Computed values

formula & symmetry & system & functional & remark & result \\
\hline
Ru & P6_3/mmc & zirconium atoms randomly occupying ruthenium lattice sites, concentration of 3.1 per 100 host sites, no thermal vibrations, isotropic average & LDA + Kubo-Greenwood on PBEsol geometries & - & residual resistivity 12.9 μΩ cm; residual resistivity per defect concentration 4.1 μΩ cm per % of sites \\
amorphous In-Ga-Zn oxide (In:Ga:Zn = 5:1:6) & - & In atom (with a share of the trapped electrons; neighbours O at 2.10, 2.42, 2.48, 2.49 and 2.56 Å; nearest metal Zn at 2.52 Å; 2.66 Å from the defect) at interstitial H (charge -1; as a hydroxyl; nearest metals Zn at 2.3 Å, Zn at 2.6 Å, In at 2.7 Å, In at 2.9 Å and In at 2.9 Å) & r²SCAN & such values missed their lab check, which had only other elements; a learned potential made the glass; it may ionize in a larger cell; metals trap two of the electrons, and in HSE06 such forms are almost never as stable as charge +1; includes a lasting rearrangement of the glass & quadrupole coupling C_Q of ¹¹⁵In -528 MHz; field-gradient asymmetry η 0.21 \\
ordered Mg0.25Zn0.75Se & P-43m & Ag at the Mg position (Ag_Mg), alloy with an ordered atomic arrangement & HSE & - & zero phonon line (electron capture at charge 0) 2.03 eV; relaxation energy (electron capture at charge 0) 0.25 eV; mean phonon energy (electron capture at charge 0) 21 meV; lower bound on the Huang Rhys factor (electron capture at charge 0) 11.7; classical barrier to nonradiative capture (electron capture at charge 0) 3.23 eV; emission peak if radiative (electron capture at charge 0) 1.79 eV \\
the reaction SiI3N(CH3)2* → N(CH3)2* + SiI3* on Si/Ti-terminated Ti5Si3(0001) & - & - & rev-vdW-DF2 & not checked against measurements; the program warned about an electronic state & reaction energy (each species adsorbed separately) -2.71 eV \\
migration of the complex of substitutional Cu and a vacancy on Al sites along the Σ3 (112) symmetric tilt grain boundary about [1-10] in CsCl-structured IrAl & - & - & GGA-PBEsol & not checked against measurements & segregation energy from the same defect in bulk IrAl (negative if bound) 0.49 eV \\
Si–N bond cleavage in the silicon nitride cluster model Si(OH)2F-NHSiH3 by F⁻ with NH4⁺ in aqueous solution & - & 3 additional explicit water molecules, 1 M preassociated etchant, associative pathway & ωB97M-V/SMD//B3LYP-D4 & this method missed its lab check; ωB97M-V's Si-N barriers are far below those from measured etch rates & Gibbs energy barrier at 25 °C (largest rise from the reactants or any minimum reached first) 26.6 kJ/mol; log10 of the Eyring rate per bond in s⁻¹ (25 °C, 1 mol/L of preassociated etchant) 8.1 \\
IrSi & Pnma & Mo in solid solution, rich limits from the elemental reference phases or the onset of spontaneous vacancy formation, neglecting secondary compound phases & PBEsol on r2SCAN geometries & not checked against measurements & equilibrium activation energy of diffusion as an interstitial, from its most stable site (Ir-rich) 3.39 eV; equilibrium activation energy of diffusion as an interstitial, from its most stable site (Si-rich) 4.79 eV \\
α-quartz SiO2 & - & Ir interstitial (Ir_i), charge 0, spin 1/2, about C1 symmetry, nucleus: Ir with 2 O at 1.97 to 2.11 Å and 1 Si at 2.25 Å, part of the defect and with the most spin & DD-PBE0 on HSE06 geometries & - & net spin on the atom (in its Voronoi cell) 0.910 electrons \\
a-In–Ga–Zn–O with cation ratio In:Ga:Zn = 3:2:1 & - & O atom (bonded to 2 In and 2 Ga; 2.78 Å from the defect) at an O vacancy holding two H (charge 0; as two H on metals; the missing O was bonded to 2 In and 1 Ga; nearest metals Ga at 2.0 Å, In at 2.0 Å, In at 2.2 Å, Ga at 3.2 Å and Ga at 3.4 Å) & HSE06 on r2SCAN geometries & such values missed their lab check; a learned potential made the glass & quadrupole coupling C_Q of ¹⁷O -1.41 MHz \\
reaction Cu(acac)* + H* → Cu* + Hacac* on Al/Cu-terminated η2-CuAl(001) (axes b < c < a) & - & Hacac: acetylacetone (enol), acac: acetylacetonate & RPBE//rev-vdW-DF2 & the saddle is only one stage's, and another may be higher; DFT didn't follow the whole path & activation barrier from the separately adsorbed reactants 1.70 eV \\
Hf2Si2O5N2 glass & - & reaction Si-O + HBr → Si-Br + H-O of one molecule with one Si-O bond, attack on the Si of an SiO4 unit at one 1.64 Å bond chosen for a low saddle point, leaving O shared by 2 Si with a bridging angle of 135° & r2SCAN+rVV10 & this method missed its lab check on reaction energies; a learned potential made the glass; other bonds change too; the search is unsure in glasses with a metal; the molecule splits at another bond first & free energy of reaction (each gas at 1 bar, 25 °C) 1.53 eV; free energy of reaction (each gas at 1 bar, 400 °C) 2.10 eV; free energy of reaction (each gas at 1 bar, 900 °C) 2.84 eV \\
InN:Ge (P63mc, [Ge] = 2.0×10²¹ cm⁻³, 6.25% of In sites) & - & neutral dopants arranged periodically, fixed undoped r2SCAN cell, without spin-orbit interaction & TASK on r2SCAN geometries & not checked against measurements & Fermi level above the conduction band edge (undoped host with as many electrons in rigid bands) 2.061 eV; density of states at the Fermi level (undoped host with as many electrons in rigid bands) 2.7e+21 per eV per cm³ \\
Si-Si back-bond oxidation of edge SiH2-Si on an H-saturated Si10 cluster mimicking a (100) silicon face, by H2O2 and NH3 in water & - & stepwise oxidation by 1 molar preassociated etchant with 3 added explicit waters & ωB97M-V/C-PCM//B3LYP-D4 & this method missed its lab check & Gibbs energy barrier at 25 °C (largest rise from the reactants or any minimum reached first) 89.5 kJ/mol; log10 of the Eyring rate per bond in s⁻¹ (25 °C, 1 mol/L of preassociated etchant) -2.9 \\
Si interstitial defect near the interface between SiO2 and the underlying Si3N4 & - & 2.4 Å into the amorphous Si3N4 from interface 1, bonded to 2 N + 1 O + 1 Si at charge +2, bonded to 2 N + 1 Si at charge -2, Fermi level at the VBM of amorphous Si3N4, against Si & HSE & one site in one model; includes a wider rearrangement of the stack; the defect moves or rebonds away from this site; its depth differs with its charge; not checked against measurements & formation energy (charge -1) 5.06 eV; formation energy (charge -2) 8.33 eV \\
MoC & P-6m2 & dissolved Ta, rich limits set by the pure elements or spontaneous vacancies, ignoring other compounds & RPBE on r2SCAN geometries & the same calculation in r2SCAN missed its lab check & equilibrium activation energy of diffusion by Mo vacancies, from its most stable site (Mo-rich) 8.34 eV; equilibrium activation energy of diffusion by Mo vacancies, from its most stable site (C-rich) 7.98 eV \\
β-Ga2O3 & C2/m & In on Ga's site next to Mg on Ga's site, charge -1, on the Ga site with 6 O at 1.94 to 2.07 Å & r²SCAN & - & Bader charge of O (mean over 2 atoms 1.4 Å from the defect's centre) -1.35 e; Bader charge of O (one atom 2.4 Å from the defect's centre) -1.35 e; Bader charge of O (one atom 2.5 Å from the defect's centre) -1.30 e; Bader charge of O (one atom 2.6 Å from the defect's centre) -1.34 e; Bader charge of O (one atom 2.7 Å from the defect's centre) -1.31 e; Bader charge of Ga (mean over 2 atoms 2.7 Å from the defect's centre) 2.00 e \\
hydroxylated (0001) surface of α-Al2O3 with a bridging OH density of 15.3 nm⁻² & - & etch step *Al + *OH + HF(g) + H2O(g) → *Al-F + H2O(g) + H2O(g) (HF turning OH into H2O, with H2O as the proton's relay), A = 1.37 nm² per surface cell & ωB97M-V//r2SCAN+rVV10 & not checked against measurements; a better way to the gas may need less; a surface atom is also pulled from its site & desorption energy of both gaseous products 1.98 eV \\
cyclo[CH(SiI3)CHCHCHCH] adsorbate on the Mo/Si-terminated (110) surface of the tetragonal polymorph of MoSi2 & - & - & RPBE//rev-vdW-DF2 & the same calculation in rev-vdW-DF2 missed its lab check; some starts fell apart, so it may be short-lived & adsorption energy (negative if bound) -1.17 eV; formation energy (against HI(g), SiH4(g), CH4(g) and H2(g)) 3.70 eV \\
SiH2(NEt2)2 adsorbed on fluorinated rutile TiO2(110), with 5.2 terminal F and 5.2 bridging F per nm² & - & molecularly adsorbed at 0.65 per nm² & HSE06-D3//r2SCAN+rVV10 & not checked against measurements; the program warned about an electronic state; the gap nearly closes, so it's sensitive to the cell and method; depends on the slab's thickness; the surface is metastable, as it has a lower form; at best metastable, as a reacted form is lower in r2SCAN+rVV10 & adsorption energy (negative if bound) -1.02 eV \\
GaN & - & Ga–Ca complex (Ga_i–Ca_Ga), charge-state-specific ground-state geometry & HSE & not checked against measurements & relaxation volume (charge +2, Fermi level at the valence band top) 21.3 Å³; relaxation volume (charge +2, Fermi level at the conduction band bottom) 33.5 Å³; slope of the formation energy with tensile biaxial strain in the (001) plane (charge +2, Fermi level at the valence band top) -406 meV/%; slope of the formation energy with tensile strain under uniaxial stress along [100] (charge +2, Fermi level at the valence band top, minimum over orientations) -139 meV/%; slope of the formation energy with tensile strain under uniaxial stress along [100] (charge +2, Fermi level at the valence band top, maximum over orientations) -134 meV/% \\
a-In–Ga–Zn–O with cation ratio In:Ga:Zn = 2:1:3 & - & 24 In atoms, quenched, defect-free, sample ID 5 & LAK on r2SCAN geometries & such values missed their lab check, which had only other elements; a learned potential made the glass & mean size of the quadrupole coupling C_Q of ¹¹⁵In (over all) 185 MHz; mean size of the quadrupole coupling C_Q of ¹¹⁵In (over the 10 bonded to 5 O) 207 MHz; mean size of the quadrupole coupling C_Q of ¹¹⁵In (over the 12 bonded to 6 O) 158 MHz \\
amorphous Ga-Zn oxide (Ga:Zn = 1:5) & - & Zn atom (bonded to 4 O; 3.07 Å from the defect) at an O vacancy holding two H (charge 0; as two H on metals; the missing O was bonded to 1 Ga and 3 Zn; nearest metals Ga at 1.6 Å, Zn at 2.1 Å, Zn at 2.2 Å, Zn at 3.0 Å and Zn at 3.5 Å) & r²SCAN & such values missed their lab check; a learned potential made the glass; includes a lasting rearrangement of the glass & quadrupole coupling C_Q of ⁶⁷Zn 16.2 MHz; field-gradient asymmetry η 0.75 \\
interstitially incorporated Rh in amorphous GeSe2 & - & charge q = +3, EF − E_VBM = Eg/2, mean of the per-cell minimum-energy sites & r2SCAN+rVV10 on r2SCAN geometries & not checked against measurements; a learned potential made the glass; the guest binds to a flaw of the glass in some cells; the glass settled further in some cells & solution energy (against bulk Rh) 2.18 eV; solution energy (against a free Rh atom) -3.61 eV \\
the intermediate in the aqueous cleavage of the Si-O bond of Si(CH3)(OH)2-OSiH3 (a cluster model of a low-k organosilicate) by OH⁻ & - & 6 further explicit waters, etchant at 1 mol/L, associative path; at this point: adduct & B3LYP-D4/C-PCM & - & Si-O distance (bond to the leaving group) 1.853 Å \\